Computed values

r2SCAN with semicore states gives an O atom (bonded to 1 Ga and 3 Zn at 1.86 to 2.08 Å) in a-InGaZnO (In:Ga:Zn = 1:1:4) (pristine structure from quench run 4) (remark: such values missed their lab check; a learned potential made the glass) a C_Q(¹⁷O) of -2.88 MHz.

LAK on r2SCAN geometries predicts that an O atom (bonded to 2 In and 2 Zn at 1.93 to 2.26 Å) in amorphous InGaZnO$_{4}$ quenched at 270 K/ps (pristine structure from quench run 8) (remark: such values missed their lab check; a learned potential made the glass) has a C_Q(¹⁷O) of -1.43 MHz.

HSE06 on r2SCAN geometries gives an O atom (bonded to 2 In, 1 Ga and 1 Zn; 2.85 Å from the defect) at interstitial H (charge +1; as a hydroxyl; nearest metals Ga at 2.3 Å, Zn at 2.5 Å, In at 2.6 Å, In at 2.9 Å and Ga at 2.9 Å) in a-InGaZnO (In:Ga:Zn = 1:3:6) (remark: such values missed their lab check; a learned potential made the glass) a C_Q(¹⁷O) of 3.52 MHz.

HSE06 on r2SCAN geometries predicts that an O atom (bonded to 4 Ga at 1.90 to 2.10 Å) in amorphous Ga$_{2}$O$_{3}$ (pristine structure from quench run 1) (remark: such values missed their lab check; a learned potential made the glass) has a C_Q(¹⁷O) of -4.47 MHz.

LAK on r2SCAN geometries gives an O atom (bonded to 3 In; 3.00 Å from the defect) at an O vacancy (charge 0; the missing O was bonded to 3 In; nearest metals In at 1.8 Å, In at 2.3 Å, In at 2.3 Å, In at 3.1 Å and In at 3.6 Å) in a-InGaZnO (In:Ga:Zn = 10:1:1) (remark: such values missed their lab check; a learned potential made the glass; it may ionize in a larger cell) a C_Q(¹⁷O) of 4.05 MHz.

r²SCAN predicts that an O atom (bonded to 1 Ga and 2 Zn; 3.12 Å from the defect) at interstitial H (charge +1; as a hydroxyl; nearest metals Ga at 2.4 Å, Zn at 2.5 Å, Zn at 2.5 Å, Ga at 2.7 Å and Ga at 2.8 Å) in amorphous GaZnO_x (Ga/Zn = 2/1) (remark: such values missed their lab check; a learned potential made the glass) has a C_Q(¹⁷O) of 5.62 MHz and an asymmetry parameter of the nuclear quadrupole interaction of 0.36.

r²SCAN gives an O atom (bonded to 2 In, 1 Ga and 1 Zn; 3.99 Å from the defect) at an O vacancy holding one H (charge +1; as H on metal; the missing O was bonded to 3 In and 1 Zn; nearest metals Zn at 1.8 Å, In at 2.2 Å, In at 2.3 Å, In at 2.5 Å and In at 3.6 Å) in a-InGaZnO (In:Ga:Zn = 5:1:3) (remark: such values missed their lab check; a learned potential made the glass) a C_Q(¹⁷O) of 1.84 MHz and an asymmetry parameter of the nuclear quadrupole interaction of 0.82.

HSE06 on r2SCAN geometries predicts that an O atom (bonded to 2 In and 1 Zn at 1.85 to 2.16 Å) in a-InGaZnO (In:Ga:Zn = 2:1:1) (pristine structure from quench run 7) (remark: such values missed their lab check; a learned potential made the glass) has a C_Q(¹⁷O) of 4.53 MHz.

HSE06 on r2SCAN geometries gives an O atom (bonded to 4 In at 2.10 to 2.35 Å) in a-InGaZnO (In:Ga:Zn = 3:1:1) (pristine structure from quench run 2) (remark: such values missed their lab check; a learned potential made the glass) a C_Q(¹⁷O) of 3.28 MHz.

HSE06 on r2SCAN geometries gives an O atom (bonded to 2 In, 1 Ga and 1 Zn; 2.75 Å from the defect) at interstitial H (charge -1; as H on metal; nearest metals Ga at 1.6 Å, In at 2.2 Å, Ga at 3.0 Å, Zn at 3.0 Å and Ga at 3.3 Å) in a-InGaZnO (In:Ga:Zn = 2:3:1) (remark: such values missed their lab check; a learned potential made the glass; usually not the lowest form at this charge; includes a lasting rearrangement of the glass; the sign means little, as η is near 1) a C_Q(¹⁷O) of -2.59 MHz.

r2SCAN with semicore states predicts that an O atom (bonded to 2 In and 1 Ga at 1.87 to 2.23 Å) in a-InGaZnO (In:Ga:Zn = 5:1:6) (pristine structure from quench run 4) (remark: such values missed their lab check; a learned potential made the glass) has a C_Q(¹⁷O) of 5.06 MHz.

r²SCAN gives an O atom (bonded to 1 In, 1 Ga and 2 Zn; 2.82 Å from the defect) at an O vacancy (charge +2; the missing O was bonded to 2 In and 1 Zn; nearest metals In at 2.3 Å, In at 2.4 Å, Zn at 2.8 Å, In at 2.8 Å and In at 3.1 Å) in a-InGaZnO (In:Ga:Zn = 2:1:2) (remark: such values missed their lab check; a learned potential made the glass) a C_Q(¹⁷O) of 2.41 MHz and an asymmetry parameter of the nuclear quadrupole interaction of 0.75.

HSE06 on r2SCAN geometries gives an O atom (bonded to 2 Ga and 2 Zn; 3.05 Å from the defect) at interstitial H (charge -1; as a hydroxyl; nearest metals Ga at 2.2 Å, Ga at 2.4 Å, Zn at 2.4 Å, Zn at 2.6 Å and Zn at 2.7 Å) in amorphous GaZnO_x (Ga/Zn = 1/1) (remark: such values missed their lab check; a learned potential made the glass; metals trap two of the electrons, and in HSE06 such forms are almost never as stable as charge +1; includes a lasting rearrangement of the glass) a C_Q(¹⁷O) of -3.55 MHz.

r²SCAN predicts that an O atom (bonded to 3 In; 3.62 Å from the defect) at an O vacancy (charge 0; the missing O was bonded to 3 In; nearest metals In at 1.7 Å, In at 2.1 Å, In at 2.3 Å, In at 3.3 Å and In at 4.0 Å) in amorphous In$_{2}$O$_{3}$ (remark: such values missed their lab check; a learned potential made the glass; the structure isn't a minimum in HSE06; it may ionize in a larger cell) has a C_Q(¹⁷O) of 4.07 MHz and an asymmetry parameter of the nuclear quadrupole interaction of 0.41.

LAK on r2SCAN geometries gives an O atom (bonded to 1 In and 3 Zn; 3.59 Å from the defect) at interstitial H (charge -1; as H on metal; nearest metals Zn at 1.7 Å, Zn at 1.7 Å, Zn at 2.6 Å, In at 3.0 Å and Zn at 3.1 Å) in amorphous InZnO_x (In/Zn = 1/3) (remark: such values missed their lab check; a learned potential made the glass; usually not the lowest form at this charge; includes a lasting rearrangement of the glass) a C_Q(¹⁷O) of -2.87 MHz.

LAK on r2SCAN geometries predicts that an O atom (bonded to 2 In and 1 Ga; 3.95 Å from the defect) at an O vacancy holding one H (charge -1; as H on metal; the missing O was bonded to 3 In and 1 Ga; nearest metals In at 1.6 Å, In at 1.7 Å, In at 2.5 Å, In at 3.3 Å and In at 3.4 Å) in a-InGaZnO (In:Ga:Zn = 4:1:1) (remark: such values missed their lab check; a learned potential made the glass; it may ionize in a larger cell; metals trap two of the electrons, and in HSE06 such forms are almost never as stable as charge +1) has a C_Q(¹⁷O) of 3.98 MHz.

HSE06 on r2SCAN geometries predicts that an O atom (bonded to 3 In; 2.72 Å from the defect) at an O vacancy holding one H (charge +1; as H on metal; the missing O was bonded to 4 In; nearest metals In at 2.1 Å, In at 2.2 Å, In at 2.8 Å, Zn at 3.2 Å and In at 3.2 Å) in amorphous In-Zn oxide (In:Zn = 1:1) (remark: such values missed their lab check; a learned potential made the glass; includes a lasting rearrangement of the glass) has a C_Q(¹⁷O) of 4.98 MHz.

LAK on r2SCAN geometries predicts that an O atom (bonded to 2 In and 2 Zn; 3.20 Å from the defect) at an O vacancy holding one H (charge -1; as H on metal; the missing O was bonded to 1 In, 2 Ga and 1 Zn; nearest metals Ga at 1.3 Å, In at 1.7 Å, Zn at 2.7 Å, Ga at 3.1 Å and Zn at 3.3 Å) in a-InGaZnO (In:Ga:Zn = 2:1:3) (remark: such values missed their lab check; a learned potential made the glass; metals trap two of the electrons, and in HSE06 such forms are almost never as stable as charge +1) has a C_Q(¹⁷O) of 2.83 MHz.

HSE06 on r2SCAN geometries gives an O atom (bonded to 1 Ga and 3 Zn; 3.99 Å from the defect) at interstitial H (charge -1; as a hydroxyl; nearest metals Ga at 2.5 Å, Zn at 2.5 Å, Ga at 2.6 Å, In at 3.0 Å and Zn at 3.4 Å) in a-InGaZnO (In:Ga:Zn = 1:3:2) (remark: such values missed their lab check; a learned potential made the glass; metals trap two of the electrons, and in HSE06 such forms are almost never as stable as charge +1) a C_Q(¹⁷O) of -2.79 MHz.

r²SCAN gives an O atom (bonded to 2 In and 1 Ga; 3.09 Å from the defect) at an O vacancy holding one H (charge -1; as H on metal; the missing O was bonded to 3 In and 1 Ga; nearest metals Ga at 1.6 Å, In at 2.3 Å, In at 2.6 Å, In at 3.0 Å and In at 3.6 Å) in amorphous InGaO_x (In/Ga = 3/1) (remark: such values missed their lab check; a learned potential made the glass; it may ionize in a larger cell; metals trap two of the electrons, and in HSE06 such forms are almost never as stable as charge +1) a C_Q(¹⁷O) of 5.01 MHz and an asymmetry parameter of the nuclear quadrupole interaction of 0.57.

LAK on r2SCAN geometries gives an O atom (bonded to 1 In and 3 Zn; 3.22 Å from the defect) at interstitial H (charge -1; as a hydroxyl; nearest metals Zn at 2.5 Å, Zn at 2.5 Å, In at 2.5 Å, Zn at 2.6 Å and Zn at 2.8 Å) in amorphous InZnO_x (In/Zn = 1/2) (remark: such values missed their lab check; a learned potential made the glass; metals trap two of the electrons, and in HSE06 such forms are almost never as stable as charge +1) a C_Q(¹⁷O) of -1.60 MHz.

r²SCAN predicts that an O atom (bonded to 3 In; 1.67 Å from the defect) at interstitial H (charge -1; as a hydroxyl; nearest metals In at 2.4 Å, In at 2.6 Å, In at 2.6 Å, In at 2.9 Å and In at 3.0 Å) in amorphous InZnO_x (In/Zn = 5/1) (remark: such values missed their lab check; a learned potential made the glass; it may ionize in a larger cell; metals trap two of the electrons, and in HSE06 such forms are almost never as stable as charge +1; includes a lasting rearrangement of the glass) has a C_Q(¹⁷O) of -2.34 MHz and an asymmetry parameter of the nuclear quadrupole interaction of 0.67.

r²SCAN gives an O atom (bonded to 2 In and 1 Ga; to 2 In and 2 Ga without the defect; 2.44 Å from the defect) at interstitial H (charge -1; as H on metal; nearest metals Ga at 1.5 Å, In at 1.9 Å, In at 3.1 Å, Ga at 3.2 Å and Ga at 3.2 Å) in amorphous InGaO_x (In/Ga = 1/1) (remark: such values missed their lab check; a learned potential made the glass; usually not the lowest form at this charge) a C_Q(¹⁷O) of 5.35 MHz and an asymmetry parameter of the nuclear quadrupole interaction of 0.74.

HSE06 on r2SCAN geometries gives an O atom (bonded to 3 In and 1 Zn at 1.91 to 2.31 Å) in amorphous In-Zn oxide (In:Zn = 2:1) (defect-free, quenched sample 2) (remark: such values missed their lab check; a learned potential made the glass) a C_Q(¹⁷O) of -1.66 MHz.